DFT results

1. Pca2₁ ZrO2 with 3.12% Mg on cation sites, compensated by vacancies on 1.56% of O sites, (111)-oriented film at +3% epitaxial strain, biaxial, one Zr31MgO63 special quasirandom structure, uniform switching through the Pbcm phase, oxygen ions passing through the cation planes: DFT-PBEsol (remark: not checked against measurements; the polar phase is strongly distorted) switching barrier E_b 149.9 meV per formula unit, total energy change on polarization reversal with the dopant configuration frozen -2.8 meV per formula unit, P_sp (half the switching charge along c) 77.8 μC/cm²
2. Hf0.5Zr0.5O2:(La,Ta) in the polar Pca2₁ phase, on 3.12% and 3.12% of cation sites respectively, at zero stress, one Hf15Zr15LaTaO64 SQS realization, spatially uniform switching, roles of polar and spacer layers exchanged: DFT-r2SCAN (remark: not checked against measurements; another path to the same state is lower) switching barrier E_b 55.3 meV per formula unit
3. HfO2:(Lu,Ta) in the polar Pca2₁ phase, on 12.5% and 12.5% of cation sites respectively, zero stress, one Hf24Lu4Ta4O64 SQS supercell, coherent switching, oxygen moving across the cation planes, Pbcm pathway: DFT-PBEsol (remark: not checked against measurements) switching barrier E_b 158.7 meV per formula unit, total energy change on polarization reversal with the dopant configuration frozen 0.0 meV per formula unit, P_sp (half the switching charge along c) 67.5 μC/cm²
4. lanthanum- and scandium-doped Pca2_1 HfO2 with the two dopants on 3.12% and 3.12% of the cation sites respectively and 1.56% of the O sites vacant for charge compensation, zero stress, single Hf30LaScO63 SQS, homogeneous polarization switching via the tetragonal phase: r²SCAN+rVV10 (remark: not checked against measurements; the tetragonal structure is distorted) switching barrier E_b 67.5 meV per formula unit, total energy change on polarization reversal with the dopant configuration frozen 28.6 meV per formula unit, P_sp (half the switching charge along c) 49.4 μC/cm²
5. wurtzite AlN with Be on 4.17% of the cation sites and O on 4.17% of the anion sites, stress-free, one quasi-random Al46Be2N46O2 cell, uniform polarization reversal through the layered hexagonal structure: DFT-r2SCAN (remark: not checked against measurements) switching barrier E_b 236.1 meV per formula unit, total energy change on polarization reversal with the dopant configuration frozen 0.8 meV per formula unit, P_sp (half the switching charge along c) 134.1 μC/cm²
6. Pca2₁ Hf0.5Zr0.5O2 with 3.12% Mg on cation sites, compensated by vacancies on 1.56% of O sites, (001) film with ε_xx = ε_yy = -3% in the film plane, one Zr16Hf15MgO63 SQS supercell, homogeneous reversal, former spacer layers carrying the polarization afterwards and former polar layers acting as spacers: DFT-r2SCAN (remark: not checked against measurements) switching barrier E_b 67.0 meV per formula unit, total energy change on polarization reversal with the dopant configuration frozen 28.1 meV per formula unit, P_sp (half the switching charge along c) 58.2 μC/cm²
7. Pca2₁ HfO2 with 6.25% Cd on cation sites, compensated by vacancies on 3.12% of O sites, zero stress, one Hf30Cd2O62 SQS supercell, coherent switching, oxygen moving across the cation planes, Pbcm pathway: DFT-PBEsol (remark: not checked against measurements) switching barrier E_b 155.4 meV per formula unit, total energy change on polarization reversal with the dopant configuration frozen 0.1 meV per formula unit, P_sp (half the switching charge along c) 63.5 μC/cm²
8. wurtzite-phase GaN, (0001) layer under equibiaxial strain of -3%, domain-wall-free polarity inversion through the h-BN-like layered structure: DFT-r2SCAN (remark: not checked against measurements) switching barrier E_b 693.8 meV per formula unit
9. polar orthorhombic (Pca21) HfO2, (001) film at 0% biaxial strain, uniform polarization reversal with oxygen crossing the cation planes, through Pbcm: DFT-r2SCAN (remark: not checked against measurements) switching barrier E_b 184.3 meV per formula unit, P_sp (half the switching charge along c) 69.3 μC/cm²
10. gadolinium-doped wurtzite AlN (33.3% of cation sites), (0001) film under +3% biaxial strain, one quasirandom Al32Gd16N48 supercell, lowest of the unconstrained polarization-reversal paths found, 48 f.u. reversed: DFT-r2SCAN (remark: not checked against measurements) switching barrier E_b 27.9 meV per formula unit
11. polar orthorhombic (Pca21) Hf0.5Zr0.5O2 with Ti on 6.25% of the cation sites, (111) film with ε_xx = ε_yy = +1% in the film plane, one Hf15Zr15Ti2O64 SQS supercell, homogeneous reversal, former spacer layers carrying the polarization afterwards and former polar layers acting as spacers: DFT-PBEsol (remark: not checked against measurements; another path to the same state is lower) switching barrier E_b 63.3 meV per formula unit
12. wurtzite ZnO, (0001) film at +2% biaxial strain, uniform polarization reversal through the layered hexagonal structure: r²SCAN+rVV10 (remark: not checked against measurements) switching barrier E_b 150.6 meV per formula unit
13. polar orthorhombic (Pca21) HfO2 with Mg on 6.25% of the cation sites and compensating vacancies on 3.12% of the O sites, stress-free, one quasi-random Hf30Mg2O62 cell, uniform polarization reversal through the tetragonal structure: DFT-r2SCAN (remark: not checked against measurements; the tetragonal structure is distorted) switching barrier E_b 47.5 meV per formula unit, total energy change on polarization reversal with the dopant configuration frozen 2.5 meV per formula unit, P_sp (half the switching charge along c) 45.3 μC/cm²
14. wurtzite-structure GaN containing 4.17 at.% zinc and 4.17 at.% zirconium relative to total cations, stress-free, single Ga44Zn2Zr2N48 special quasirandom structure, lowest-barrier path found without constraints for polarization reversal in 48 formula units: DFT (LDA) (remark: not checked against measurements) switching barrier E_b 116.9 meV per formula unit
15. lanthanum-doped wurtzite GaN (8.33% of cation sites), (0001) film under +2% biaxial strain, one quasirandom Ga44La4N48 supercell, lowest of the unconstrained polarization-reversal paths found, 48 f.u. reversed: DFT-r2SCAN (remark: not checked against measurements) switching barrier E_b 77.1 meV per formula unit
16. Pca2₁ HfO2 with 6.25% Er on cation sites, compensated by vacancies on 1.56% of O sites, zero stress, single Hf30Er2O63 SQS, homogeneous polarization switching via the tetragonal phase: DFT (LDA) (remark: not checked against measurements; the tetragonal structure is distorted) switching barrier E_b 60.4 meV per formula unit, total energy change on polarization reversal with the dopant configuration frozen 14.2 meV per formula unit, P_sp (half the switching charge along c) 52.0 μC/cm²
17. ZrO2:(Sc,Nb) in the polar Pca2₁ phase, on 6.25% and 6.25% of cation sites respectively, zero stress, single Zr28Sc2Nb2O64 SQS, homogeneous polarization switching via the tetragonal phase: DFT-r2SCAN (remark: not checked against measurements) switching barrier E_b 38.0 meV per formula unit, total energy change on polarization reversal with the dopant configuration frozen -0.2 meV per formula unit, P_sp (half the switching charge along c) 52.0 μC/cm²
18. polar orthorhombic (Pca21) HfO2 with Ti on 18.8% of the cation sites, stress-free, one quasi-random Hf26Ti6O64 cell, uniform polarization reversal with oxygen crossing the cation planes, through Pbcm: DFT (LDA) (remark: not checked against measurements) switching barrier E_b 115.7 meV per formula unit, total energy change on polarization reversal with the dopant configuration frozen -1.3 meV per formula unit, P_sp (half the switching charge along c) 67.7 μC/cm²
19. Pca2₁ HfO2 with 12.5% Dy on cation sites, compensated by vacancies on 3.12% of O sites, at zero stress, one Hf28Dy4O62 SQS realization, spatially uniform switching, roles of polar and spacer layers exchanged: r²SCAN+rVV10 (remark: not checked against measurements) switching barrier E_b 50.3 meV per formula unit, total energy change on polarization reversal with the dopant configuration frozen 42.3 meV per formula unit, P_sp (half the switching charge along c) 43.3 μC/cm²
20. wurtzite GaN with In on 8.33% of the cation sites, stress-free, one quasi-random Ga44In4N48 cell, uniform polarization reversal through the layered hexagonal structure: DFT-PBEsol (remark: not checked against measurements) switching barrier E_b 452.6 meV per formula unit, total energy change on polarization reversal with the dopant configuration frozen 0.0 meV per formula unit, P_sp (half the switching charge along c) 131.1 μC/cm²
21. erbium-doped wurtzite AlN (41.7% of cation sites), fully relaxed, one Al28Er20N48 SQS, uniform switching through the layered hexagonal (P6_3/mmc) structure: DFT-PBEsol (remark: not checked against measurements) switching barrier E_b 122.8 meV per formula unit, total energy change on polarization reversal with the dopant configuration frozen -7.4 meV per formula unit, P_sp (half the switching charge along c) 99.9 μC/cm²
22. wurtzite-structure AlN containing 16.7 at.% zinc and 16.7 at.% zirconium relative to total cations, fully relaxed, one Al32Zn8Zr8N48 SQS, uniform switching through the layered hexagonal (P6_3/mmc) structure: HSE06 on r²SCAN+rVV10 geometries (remark: not checked against measurements) switching barrier E_b 163.3 meV per formula unit
23. polar orthorhombic (Pca21) HfO2 with Sr on 3.12% of the cation sites and compensating vacancies on 1.56% of the O sites, (111) film at +3% biaxial strain, one quasi-random Hf31SrO63 cell, uniform polarization reversal with the polar and spacer layers swapping roles: r²SCAN+rVV10 (remark: not checked against measurements) switching barrier E_b 49.4 meV per formula unit, total energy change on polarization reversal with the dopant configuration frozen 8.0 meV per formula unit, P_sp (half the switching charge along c) 41.2 μC/cm², out-of-plane spontaneous polarization 23.2 μC/cm²
24. lanthanum-doped wurtzite Al0.75Sc0.25N (8.33% of cation sites), ε = -3% (biaxial), (0001) film, Al32Sc12La4N48 SQS supercell, collective wurtzite-to-wurtzite inversion via the layered-hexagonal geometry: HSE06 on r²SCAN+rVV10 geometries (remark: not checked against measurements) switching barrier E_b 463.1 meV per formula unit